crystal & space group & case & functional & remark & defect formation energy [eV] \\
\hline
ZrTiSi & P31m & neutral Zr vacancy, 27-atom cell, from the pure elements & PET-MAD-S 1.6 (machine-learned potential) & - & 4.18 \\
orthorhombic ZrGe & Cmcm, #63 & neutral zirconium vacancy (VZr), 24-atom simulation cell, Zr-rich chemical potentials & MACE-MPA-0 (machine-learned potential) & - & 2.85 \\
BaPdTe & P-6m2 & neutral Te vacancy (site 2 of 2), 36-atom cell, from the pure elements & SevenNet-0 (machine-learned potential) & - & 2.80 \\
tetragonal Pt$_{2}$CuZn & I4/mmm, #139 & neutral zinc-on-platinum antisite (ZnPt), 32-atom supercell, elemental reference states & DFT-PBEsol & - & -0.11 \\
tetragonal CoPdNi$_{5}$ & I4mm, #107 & neutral palladium-on-nickel antisite (PdNi) (site 5 of 5), 35-atom supercell, elemental reference states & DFT-PBEsol & - & 0.17 \\
tetragonal Au$_{2}$AgAlTe$_{4}$ (gold silver aluminum telluride) & I$\bar{4}$2m & neutral Au antisite on the Te site, pure-element reservoirs, 32-atom supercell & r2SCAN+D4+SOC & doubtful: it includes the strain energy of another functional's geometry & 1.49 \\
Ga6AlAsSb6 & Imm2 & neutral Al interstitial, 28-atom cell, from the pure elements & MACE-MPA-0 (machine-learned potential) & - & 1.53 \\
orthorhombic NbMoN$_{2}$ & Pmma, #51 & neutral nitrogen self-interstitial (N$_{i}$), 32-atom supercell, elemental reference states & hybrid DFT (HSE06) & doubtful: it includes the strain energy of another functional's geometry & 2.50 \\
tetragonal Au$_{2}$Ag & I4/mmm, #139 & neutral oxygen interstitial defect (O$_{i}$), 27-atom simulation cell, Ag-rich chemical potentials & DFT-PBEsol & doubtful & 1.14 \\
orthorhombic Cd$_{6}$STe$_{5}$ & C222, #21 & neutral cadmium vacancy (VCd) (next to 4 Te), 24-atom supercell, elemental reference states & DFT-PBEsol & doubtful: it relaxed to a cell whose proportions differ from the given one's by over 8% & 2.52 \\
monoclinic B$_{6}$P$_{3}$AsSb$_{2}$ & Cm, #8 & neutral phosphorus-on-boron antisite (PB) (next to 4 P), 36-atom supercell, elemental reference states & DFT-PBEsol & - & 2.29 \\
orthorhombic CuAsSe$_{2}$ & Pnma, #62 & neutral copper self-interstitial (Cu$_{i}$), 32-atom supercell, elemental reference states & PET-MAD-S 1.6+D3(BJ) (machine-learned potential) & - & 0.66 \\